## Li2Ba3ZrP4O16 (P-3)
r2SCAN results
remark: with a line 86% as strong at 988 cm⁻¹
dominant Raman peak position (shifts > 50 cm⁻¹): 59 cm⁻¹